At the rVV10 level, InGeS in R-3m shows an isotropic shear modulus μ (Hill approximation) of 19.74 GPa, a Hill Young's modulus E<sub>H</sub> of 50.37 GPa, a C11 of 83.03 GPa, a C12 of 26.87 GPa, a C13 of 19.28 GPa and a C33 of 51.06 GPa.
At the PET-OMat-S (machine-learned potential) level, ZrPtRuZn in F-43m shows an isotropic shear modulus μ (Hill approximation) of 66.82 GPa, a Hill Young's modulus E<sub>H</sub> of 178.0 GPa, a C11 of 236.1 GPa, a C12 of 146.3 GPa, a C44 of 87.21 GPa and a Poisson's ratio ν<sub>H</sub> in the Hill approximation of 0.332.
According to PBEsol, In<sub>3</sub>Ga<sub>3</sub>As<sub>2</sub>Sb<sub>4</sub> in P3m1 has an isotropic shear modulus μ (Hill approximation) of 25.64 GPa, a Hill Young's modulus E<sub>H</sub> of 65.61 GPa, a C11 of 86.48 GPa, a C12 of 32.12 GPa, a C13 of 27.72 GPa and a C33 of 98.79 GPa.
According to PET-MAD-S 1.6+D3(BJ) (machine-learned potential), Cd5HgSe2Te4 in C2 has an isotropic shear modulus μ (Hill approximation) of 12.69 GPa, a Hill Young's modulus E<sub>H</sub> of 34.64 GPa, a Γ-point frequency of the computational cell's topmost phonon branch of 170.8 cm⁻¹, a formation energy referenced to the I-4m2 phases of Hg<sub>3</sub>SeTe<sub>2</sub> and Cd<sub>3</sub>SeTe<sub>2</sub> of 4.200 meV/atom, a Poisson's ratio ν<sub>H</sub> in the Hill approximation of 0.365 and a v<sub>L</sub> (polycrystal) of 3.129 km/s.
According to PBEsol, ScInAl<sub>2</sub>N<sub>4</sub> in I-4 has an isotropic shear modulus μ (Hill approximation) of 70.73 GPa, a Hill Young's modulus E<sub>H</sub> of 186.2 GPa, a C11 of 232.1 GPa, a C12 of 140.2 GPa and a C13 of 143.9 GPa.
At the SevenNet-l3i5 (machine-learned potential) level, Ta<sub>2</sub>NiIrPt<sub>2</sub>Zn<sub>2</sub> in C222 shows an isotropic shear modulus μ (Hill approximation) of 48.02 GPa, a Hill Young's modulus E<sub>H</sub> of 133.9 GPa, a Γ-point frequency of the computational cell's topmost phonon branch of 205.3 cm⁻¹, a Poisson's ratio ν<sub>H</sub> in the Hill approximation of 0.394, a v<sub>L</sub> (polycrystal) of 4.181 km/s and an isotropic aggregate V<sub>S</sub> of 1.750 km/s.
According to PET-MAD-S 1.6+D3(BJ) (machine-learned potential), Cs<sub>2</sub>SiCl<sub>5</sub>I in I4mm has an isotropic shear modulus μ (Hill approximation) of 7.74 GPa, a Hill Young's modulus E<sub>H</sub> of 19.39 GPa, a C11 of 26.81 GPa, a C12 of 6.43 GPa, a C13 of 9.61 GPa and a C33 of 15.56 GPa.
At the SevenNet-0 (machine-learned potential) level, CsLaPbF<sub>6</sub> in P3 shows an isotropic shear modulus μ (Hill approximation) of 15.97 GPa, a Hill Young's modulus E<sub>H</sub> of 42.11 GPa, a C11 of 59.52 GPa, a C12 of 27.48 GPa, a C13 of 25.52 GPa and a C33 of 72.39 GPa.